DFT results

HSE06 on r2SCAN geometries run on amorphous 1:1:2 indium-gallium-zinc oxide, nearest metal to an H on metal at an O vacancy holding two H (charge +2) (remark: such values missed their lab check; a learned potential made the glass; some sites include a lasting rearrangement of the glass) finished: average absolute value of e²qQ/h (C_Q) for ⁶⁷Zn at 6 such sites occupied by zinc = 26.2 MHz, smallest magnitude of C_Q = e²qQ/h for ⁶⁷Zn among 6 sites where the species is Zn = 19.8 MHz, largest absolute ⁶⁷Zn quadrupole coupling constant C_Q among 6 sites occupied by Zn = 40.2 MHz, SD (1σ) of abs(C_Q) for ⁶⁷Zn over 6 Zn sites = 7.7 MHz
r2SCAN meta-GGA run on amorphous 3:1:1 indium-gallium-zinc oxide, metal atom (of those within 4 Å) whose 1s level changes most at interstitial H (charge +1) (remark: such values missed their lab check; a learned potential made the glass; some sites include a lasting rearrangement of the glass) finished: average absolute value of e²qQ/h (C_Q) for ⁶⁷Zn at 6 such sites occupied by zinc = 33.9 MHz, smallest magnitude of C_Q = e²qQ/h for ⁶⁷Zn among 6 sites where the species is Zn = 16.4 MHz, largest absolute ⁶⁷Zn quadrupole coupling constant C_Q among 6 sites occupied by Zn = 48.1 MHz, SD (1σ) of abs(C_Q) for ⁶⁷Zn over 6 Zn sites = 10.8 MHz
r2SCAN meta-GGA run on amorphous 1:3:2 indium-gallium-zinc oxide, nearest metal to an H on metal at an O vacancy holding one H (charge +1) (remark: such values missed their lab check; a learned potential made the glass) finished: average absolute value of e²qQ/h (C_Q) for ⁶⁷Zn at 4 such sites occupied by zinc = 20.8 MHz, smallest magnitude of C_Q = e²qQ/h for ⁶⁷Zn among 4 sites where the species is Zn = 17.9 MHz, largest absolute ⁶⁷Zn quadrupole coupling constant C_Q among 4 sites occupied by Zn = 23.0 MHz, SD (1σ) of abs(C_Q) for ⁶⁷Zn over 4 Zn sites = 2.2 MHz
r2SCAN meta-GGA run on amorphous In-Zn oxide (In:Zn = 1:5), nearest metal to an H on metal at interstitial H (charge -1) (remark: such values missed their lab check; a learned potential made the glass; some sites aren't minima in HSE06; some sites include a lasting rearrangement of the glass; most sites probably have a lower form) finished: average absolute value of e²qQ/h (C_Q) for ⁶⁷Zn at 22 such sites occupied by zinc = 19.5 MHz, smallest magnitude of C_Q = e²qQ/h for ⁶⁷Zn among 22 sites where the species is Zn = 7.9 MHz, largest absolute ⁶⁷Zn quadrupole coupling constant C_Q among 22 sites occupied by Zn = 30.7 MHz, SD (1σ) of abs(C_Q) for ⁶⁷Zn over 22 Zn sites = 6.7 MHz, size of the quadrupole coupling C_Q of ⁶⁷Zn, mean over the 19 sites where it's bonded to 3 O and 1 H = 18.7 MHz, size of the quadrupole coupling C_Q of ⁶⁷Zn, mean over the 3 sites where it's bonded to 4 O and 1 H = 25.1 MHz
r2SCAN meta-GGA run on amorphous 1:2:1 indium-gallium-zinc oxide, metal atom (of those within 4 Å) whose 1s level changes most at interstitial H (charge +1) (remark: such values missed their lab check; a learned potential made the glass; some sites include a lasting rearrangement of the glass) finished: average absolute value of e²qQ/h (C_Q) for ⁶⁷Zn at 13 such sites occupied by zinc = 26.7 MHz, smallest magnitude of C_Q = e²qQ/h for ⁶⁷Zn among 13 sites where the species is Zn = 18.2 MHz, largest absolute ⁶⁷Zn quadrupole coupling constant C_Q among 13 sites occupied by Zn = 54.0 MHz, SD (1σ) of abs(C_Q) for ⁶⁷Zn over 13 Zn sites = 10.0 MHz, mean absolute ⁷¹Ga NQCC (C_Q) across 9 sites where that atom is Ga = 18.2 MHz, minimum absolute ⁷¹Ga quadrupolar coupling constant C_Q among 9 sites where that atom is Ga = 11.7 MHz